Calculated properties

crystal, space group, system, method, formation energy from the elements [eV per atom]
ordered TiS0.5Te1.5, Pm, "2D form, 1 monolayer", r²SCAN+D3(BJ), -0.9